Relaxed structures from a DFT study of Se on Si's site next to Te on Si's site in Si (Fd-3m)

They can include metastable forms and reference structures, such as a clean host or a free molecule. Learned potentials proposed many of the starting structures, and made any amorphous part.

A periodic cell (SeSi254Te, charge +1, net moment 1 μB), relaxed in r2SCAN:
256
Lattice="-10.8885 10.8885 10.8885 10.8885 -10.8885 10.8885 10.8885 10.8885 -10.8885" pbc="T T T"
Si 9.517 12.253 -6.826
Se 11.744 9.022 -6.3
Si 16.329 5.443 -5.441
Si 8.154 8.162 -5.439
Si 8.165 13.608 -5.441
Si 13.702 8.01 -5.288
Si 10.732 10.98 -5.288
Si 14.968 4.078 -4.078
Si 6.795 6.803 -4.08
Si 6.8 12.247 -4.078
Si 12.243 6.727 -4.004
Si 9.448 9.521 -4.004
Si 8.169 5.448 -2.725
Si 13.614 5.39 -2.668
Si 5.438 8.17 -2.72
Si 10.883 8.162 -2.71
Si 2.721 10.89 -2.722
Si 8.111 10.892 -2.668
Si 5.441 13.612 -2.723
Si 14.971 1.36 -1.361
Si 6.809 4.087 -1.365
Si 4.078 6.812 -1.365
Si 9.524 6.803 -1.351
Si 14.968 6.801 -1.356
Si 12.244 9.523 -1.352
Si 4.081 12.25 -1.361
Si 9.522 12.247 -1.356
Si 1.36 14.968 -1.359
Si 4.092 17.681 -1.376
Si 12.244 4.048 -1.325
Si 6.769 9.522 -1.325
Si 2.756 2.789 -0.067
Si 8.182 2.733 -0.011
Si 13.613 2.701 0.021
Si 19.049 2.723 -0.001
Si 10.891 5.443 0.006
Si 5.454 5.461 -0.011
Si 2.72 8.172 0
Si 8.164 8.17 0.006
Si 0 10.889 0.001
Si 5.423 10.892 0.021
Si 2.72 13.608 -0.001
Si -0.004 16.332 0.003
Si 5.445 16.327 -0.001
Si 2.717 19.043 -0.03
Si 1.281 1.517 1.206
Si 14.97 -1.361 1.362
Si 20.405 -1.34 1.358
Si 12.25 1.349 1.374
Si 6.836 1.369 1.354
Si 17.685 1.365 1.358
Si 4.09 4.114 1.354
Si 9.534 4.087 1.366
Si 14.971 4.083 1.363
Si 1.357 6.814 1.357
Si 6.808 6.812 1.366
Si 12.251 6.806 1.364
Si -1.362 9.528 1.36
Si 4.07 9.529 1.374
Si 9.527 9.53 1.364
Si 1.36 12.248 1.362
Si 6.805 12.25 1.363
Si -1.366 14.967 1.364
Si 4.086 14.963 1.358
Si 1.381 17.684 1.358
Si -0.157 18.899 2.631
Si 10.891 -2.724 2.722
Te 2.74 0.019 2.704
Si 8.184 0.003 2.719
Si 13.611 -0.006 2.729
Si 19.036 0.001 2.721
Si 10.893 2.723 2.724
Si 16.329 2.723 2.724
Si -0.012 2.752 2.727
Si 5.511 2.789 2.688
Si 13.611 5.444 2.723
Si 2.725 5.462 2.719
Si 8.187 5.465 2.721
Si -0.002 8.17 2.723
Si 5.444 8.172 2.724
Si 10.893 8.171 2.721
Si -2.723 10.888 2.721
Si 2.715 10.89 2.729
Si 8.166 10.89 2.723
Si -0.002 13.607 2.72
Si 5.445 13.608 2.724
Si 2.722 16.315 2.721
Si 9.528 -4.083 4.081
Si 14.968 -4.083 4.081
Si 6.824 -1.356 4.079
Si 12.249 -1.362 4.084
Si 17.684 -1.366 4.088
Si 9.535 1.365 4.087
Si 14.97 1.361 4.084
Si 1.365 4.102 4.079
Si 6.841 4.119 4.093
Si 12.252 4.085 4.085
Si 17.69 4.082 4.084
Si -1.361 6.806 4.081
Si 4.087 6.814 4.087
Si 9.539 6.817 4.087
Si -4.082 9.526 4.081
Si 1.36 9.527 4.084
Si 6.806 9.53 4.085
Si 12.248 9.527 4.084
Si -1.361 12.247 4.081
Si 4.082 12.248 4.084
Si 1.356 14.962 4.088
Si 6.803 14.968 4.084
Si -1.44 17.615 4.09
Si 4.086 17.684 4.062
Si 4.238 1.517 4.163
Si 10.888 -5.443 5.441
Si 8.171 -2.725 5.447
Si 13.611 -2.717 5.44
Si 10.891 0 5.446
Si 16.329 0.002 5.446
Si 8.176 2.727 5.447
Si 13.61 2.721 5.444
Si -0.003 5.449 5.447
Si 10.891 5.446 5.445
Si 16.331 5.444 5.444
Si 5.449 5.454 5.447
Si -2.721 8.166 5.441
Si 2.721 8.17 5.446
Si 8.167 8.169 5.445
Si 13.61 8.165 5.441
Si 0.004 10.889 5.44
Si 5.443 10.889 5.444
Si 10.886 10.888 5.441
Si -2.724 13.605 5.441
Si 2.724 13.607 5.446
Si 8.165 13.609 5.444
Si -0.005 16.321 5.449
Si 5.474 -0.004 5.456
Si 2.717 2.752 5.456
Si 9.522 -6.801 6.8
Si 6.8 -4.08 6.802
Si 12.245 -4.071 6.793
Si 9.528 -1.358 6.805
Si 14.968 -1.359 6.805
Si 4.086 -1.34 6.816
Si 1.381 1.364 6.815
Si 6.82 1.371 6.818
Si 12.25 1.362 6.806
Si -1.359 4.078 6.802
Si 4.092 4.098 6.818
Si 9.533 4.088 6.81
Si 14.97 4.082 6.804
Si -4.079 6.801 6.8
Si 1.363 6.806 6.805
Si 6.809 6.811 6.81
Si 12.252 6.806 6.805
Si -1.35 9.524 6.793
Si 4.084 9.528 6.806
Si 9.527 9.53 6.805
Si -4.08 12.245 6.799
Si 1.363 12.247 6.805
Si 6.803 12.249 6.804
Si -1.364 14.962 6.808
Si 13.611 -5.423 8.145
Si -2.702 10.889 8.145
Si -5.434 13.621 8.15
Si 8.163 -5.442 8.164
Si 5.441 -2.725 8.168
Si 10.888 -2.719 8.165
Si 2.722 0.001 8.184
Si 8.171 -0.004 8.173
Si -0.004 2.719 8.168
Si 5.445 2.723 8.172
Si 10.888 2.721 8.167
Si -2.72 5.441 8.164
Si 2.717 5.449 8.173
Si 8.168 5.447 8.169
Si 13.606 5.438 8.162
Si -5.44 8.164 8.157
Si 0.002 8.166 8.165
Si 5.442 8.167 8.167
Si 10.885 8.164 8.162
Si 2.723 10.888 8.166
Si 8.159 10.884 8.162
Si 0.003 13.605 8.168
Si 5.445 13.608 8.165
Si 6.801 -6.802 9.525
Si 12.24 -6.769 9.491
Si 9.522 -4.077 9.523
Si 6.803 -1.362 9.531
Si 12.247 -1.358 9.526
Si 4.086 1.365 9.536
Si 9.529 1.36 9.529
Si -4.081 4.08 9.525
Si 1.36 4.082 9.531
Si 6.808 4.086 9.531
Si -1.356 6.801 9.523
Si 4.082 6.807 9.529
Si 9.53 6.808 9.533
Si -4.048 9.518 9.492
Si 1.363 9.526 9.526
Si 6.801 9.527 9.529
Si -1.355 12.245 9.524
Si -6.798 12.257 9.497
Si 9.514 12.259 9.512
Si -5.378 10.923 10.822
Si 5.445 -5.443 10.891
Si 10.886 -5.434 10.884
Si 2.724 -2.724 10.892
Si 8.165 -2.722 10.89
Si -0.002 0.002 10.892
Si 5.445 -0.001 10.892
Si -2.721 2.724 10.891
Si 2.72 2.723 10.892
Si 8.167 2.719 10.887
Si 0 5.444 10.89
Si 5.441 5.446 10.887
Si -2.713 8.164 10.884
Si 2.722 8.167 10.89
Si 8.165 8.163 10.892
Si 0.005 10.887 10.888
Si 5.441 10.887 10.888
Si 10.876 10.884 10.859
Si -6.65 9.448 12.094
Si 9.514 -6.79 12.24
Si 6.805 1.36 12.25
Si 4.081 4.083 12.25
Si -4.069 6.792 12.24
Si 1.361 6.805 12.249
Si -1.353 9.524 12.246
Si 6.803 -4.081 12.251
Si 4.082 -1.361 12.251
Si 1.36 1.361 12.251
Si -1.36 4.082 12.251
Si 6.8 6.801 12.253
Si 8.159 -5.439 13.615
Si 5.443 -2.722 13.611
Si 2.715 -0.006 13.61
Si 0 2.721 13.611
Si 5.423 2.701 13.607
Si -2.718 5.438 13.615
Si 2.721 5.444 13.609
Si 8.111 5.39 13.607
Si -5.415 8.155 13.615
Si 5.44 8.165 13.609
Si 4.084 -4.084 14.971
Si 4.07 1.349 14.971
Si -1.362 1.362 14.971
Si 6.769 4.048 14.977
Si 1.359 4.085 14.969
Si 5.444 -0.002 16.328
Si 2.72 2.723 16.328
Si 5.438 5.443 16.33
Si 4.087 -1.365 17.686
Si 1.357 1.365 17.686
Si 4.078 4.087 17.687
Si 2.725 0.003 19.037
Si -0.003 2.727 19.045
Si 1.365 -1.356 20.397

A periodic cell (SeSi254Te), relaxed in r2SCAN:
256
Lattice="-10.8885 10.8885 10.8885 10.8885 -10.8885 10.8885 10.8885 10.8885 -10.8885" pbc="T T T"
Si 9.528 9.53 -9.526
Si 10.889 8.17 -8.165
Si 9.531 6.81 -6.8
Si 6.804 9.528 -6.806
Si 9.523 12.249 -6.808
Si 6.801 14.969 -6.802
Si 10.878 10.885 -5.451
Si 10.892 5.448 -5.439
Si 5.44 5.451 -5.434
Si 8.162 8.168 -5.445
Si 13.607 8.163 -5.447
Si 5.445 10.889 -5.445
Si 5.444 16.284 -5.395
Si 4.081 4.083 -4.076
Si 9.53 4.086 -4.079
Si 6.804 6.808 -4.08
Si 12.253 6.809 -4.073
Si 4.085 9.526 -4.084
Si 9.52 9.526 -4.083
Si 6.805 12.248 -4.084
Si 4.079 14.938 -4.049
Si 5.444 2.724 -2.719
Si 10.891 2.721 -2.722
Si 2.723 5.445 -2.718
Si 8.165 5.447 -2.722
Si 13.612 5.443 -2.717
Si 5.445 8.168 -2.719
Si 10.886 8.168 -2.717
Si 2.726 10.886 -2.722
Si 8.163 10.889 -2.724
Si 5.446 13.59 -2.702
Si 2.724 16.331 -2.718
Si 4.083 1.36 -1.361
Si 9.528 1.36 -1.361
Si 14.972 1.361 -1.36
Si 1.363 4.08 -1.36
Si 6.803 4.084 -1.361
Si 12.246 4.081 -1.357
Si 17.697 4.074 -1.364
Si 4.083 6.806 -1.36
Si 9.525 6.802 -1.357
Si 1.367 9.523 -1.364
Si 6.805 9.528 -1.36
Si 9.518 12.253 -1.364
Si 1.366 14.975 -1.357
Si 4.084 12.237 -1.348
Si 13.452 8.008 -0.104
Si 0 0.001 0
Si 10.889 0 -0.001
Si 16.326 0.001 0.007
Si 2.723 2.719 -0.001
Si 8.145 2.702 -0.003
Si 13.61 2.721 -0.001
Si 0.006 5.434 0.004
Si 5.444 5.445 -0.001
Si 10.839 5.395 -0.001
Si 16.338 5.433 -0.005
Si 2.724 8.165 0.002
Si 8.165 8.166 -0.001
Si 0.013 10.889 0
Si 5.445 10.882 0.007
Si 10.877 10.894 -0.005
Si 2.726 13.611 0.002
Si 0.021 16.354 0.001
Si 4.081 -1.362 1.362
Si 14.97 -1.362 1.362
Si 6.792 1.348 1.36
Si 1.362 1.361 1.361
Si 12.25 1.36 1.359
Si 17.692 1.361 1.36
Si 9.493 4.049 1.365
Si -1.361 4.076 1.363
Si 4.081 4.084 1.359
Si 14.969 4.08 1.363
Si 12.177 6.734 1.362
Si 1.36 6.805 1.359
Si 6.803 6.807 1.359
Si -1.348 9.529 1.36
Si 4.082 9.526 1.362
Si 9.524 9.525 1.363
Si 6.805 12.248 1.36
Si 1.367 12.252 1.366
Si -1.325 15.008 1.372
Si 4.085 14.972 1.363
Si 1.373 17.706 1.366
Si 16.331 -2.719 2.724
Si 2.72 -0.001 2.72
Si 8.166 -0.002 2.718
Si 13.615 0.001 2.718
Si 19.052 0.001 2.721
Si 0.001 2.719 2.721
Si 5.441 2.722 2.718
Si 10.887 2.718 2.72
Si 16.334 2.721 2.722
Si 2.72 5.445 2.719
Si 8.162 5.443 2.72
Si 13.607 5.441 2.726
Si 0.003 8.163 2.726
Si 5.444 8.171 2.718
Si 10.884 8.163 2.726
Si -2.694 10.883 2.74
Si 2.724 10.887 2.724
Si 8.165 10.89 2.722
Si 0.009 13.615 2.727
Si 5.445 13.608 2.721
Si -2.718 16.342 2.727
Si 2.725 16.334 2.724
Si 4.084 -4.083 4.084
Si 14.973 -4.084 4.083
Si 1.361 -1.359 4.084
Si 6.808 -1.366 4.077
Si 12.261 -1.366 4.071
Si 4.078 1.364 4.077
Si 9.53 1.357 4.077
Si 14.973 1.36 4.082
Si 1.355 4.087 4.078
Si 6.801 4.087 4.077
Si 12.249 4.078 4.084
Si -1.372 6.809 4.08
Si 4.078 6.818 4.071
Si 9.521 6.805 4.084
Si -4.08 9.544 4.094
Si 1.36 9.529 4.083
Si 6.803 9.529 4.082
Si 4.083 12.249 4.082
Si 9.525 12.246 4.087
Si -1.346 12.256 4.097
Si -4.077 14.987 4.097
Si 1.365 14.976 4.089
Si 6.804 14.968 4.08
Si 14.97 6.734 4.155
Si 12.177 9.526 4.155
Si 8.17 -2.727 5.435
Si 13.613 -2.723 5.443
Si 5.444 0.001 5.431
Si 10.909 -0.001 5.423
Si -2.723 2.721 5.441
Si 2.717 2.727 5.435
Si 8.174 2.73 5.432
Si 13.612 2.718 5.446
Si -0.006 5.448 5.44
Si 10.892 5.448 5.44
Si 5.443 5.465 5.423
Si -2.727 8.168 5.446
Si 2.72 8.17 5.443
Si 8.162 8.169 5.446
Si 13.607 8.163 5.448
Si 5.444 10.889 5.443
Si -2.722 13.612 5.449
Si 2.723 13.607 5.443
Si 5.44 16.323 5.438
Si -5.439 10.894 5.456
Si 0.006 10.885 5.454
Si 10.839 10.889 5.493
Si 6.812 -4.097 6.79
Si 12.254 -4.088 6.801
Si 4.084 -1.36 6.792
Si 9.563 -1.372 6.769
Si 1.347 1.368 6.79
Si 6.81 1.366 6.781
Si 12.255 1.357 6.802
Si -1.366 4.086 6.803
Si 4.072 4.119 6.769
Si 9.53 4.087 6.802
Si -4.087 6.802 6.808
Si 1.355 6.81 6.801
Si 6.801 6.811 6.802
Si 12.249 6.805 6.811
Si -6.808 9.525 6.808
Si -1.361 9.526 6.812
Si 4.081 9.53 6.805
Si 9.493 9.524 6.839
Si 1.363 12.249 6.809
Si 6.803 12.25 6.805
Si -4.08 12.253 6.814
Si 4.081 14.965 6.805
Si 5.439 -2.74 8.138
Si 2.703 -0.005 8.138
Si 8.231 0.027 8.102
Si 5.47 2.787 8.102
Si 10.891 -8.167 8.167
Si 8.167 -5.449 8.166
Si 10.897 -2.727 8.162
Si -0.005 2.723 8.166
Si 10.901 2.73 8.158
Si -2.723 5.447 8.167
Si 2.717 5.454 8.162
Si 8.174 5.457 8.158
Si -5.443 8.166 8.167
Si 0.001 8.168 8.17
Si 5.441 8.17 8.167
Si 10.887 8.169 8.171
Si -8.167 10.89 8.167
Si -2.721 10.889 8.17
Si 2.723 10.889 8.169
Si 8.145 10.891 8.187
Si 5.444 13.607 8.165
Si 6.964 -1.459 9.369
Si 3.985 1.52 9.369
Si 9.528 -9.527 9.529
Si 4.099 -4.094 9.523
Si 9.542 -4.097 9.521
Si 1.35 -1.345 9.523
Si 9.551 1.366 9.523
Si -4.084 4.084 9.529
Si 1.347 4.099 9.521
Si 6.81 4.108 9.523
Si -6.804 6.807 9.529
Si -1.365 6.808 9.528
Si 4.078 6.811 9.525
Si 9.53 6.811 9.532
Si -9.527 9.529 9.529
Si -4.085 9.528 9.528
Si 1.362 9.528 9.528
Si 6.792 9.529 9.54
Te 5.487 0.044 10.845
Si 8.168 -8.17 10.888
Si 8.195 -2.74 10.894
Si -2.726 2.724 10.888
Si 2.703 2.751 10.894
Si 8.231 2.787 10.862
Si -5.444 5.445 10.888
Si -0.011 5.451 10.892
Si 5.444 5.458 10.888
Si -8.162 8.171 10.888
Si -2.725 8.168 10.888
Si 2.72 8.169 10.89
Si 8.166 8.17 10.891
Si -5.451 10.882 10.887
Si 6.809 -4.094 12.233
Si 1.35 1.365 12.233
Si 4.084 4.097 12.248
Si -4.084 6.806 12.249
Si 1.361 6.805 12.248
Si -1.361 9.526 12.247
Si 6.964 1.52 12.347
Si -1.368 4.083 12.251
Si 6.808 6.811 12.254
Se 3.616 -1.828 12.716
Si 8.161 -5.446 13.609
Si -0.002 2.718 13.609
Si 5.439 2.751 13.629
Si -2.726 5.445 13.609
Si 2.718 5.448 13.614
Si -5.446 8.165 13.608
Si 0.001 8.165 13.607
Si 5.548 -2.88 13.769
Si 2.563 0.104 13.769
Si 4.099 1.365 14.982
Si 1.364 4.073 14.968
Si -1.357 6.8 14.967
Si -2.723 2.722 16.33
Si 2.723 2.718 16.334
Si 0.003 5.439 16.329
Si 1.357 1.358 17.696
Si -1.359 4.079 17.691
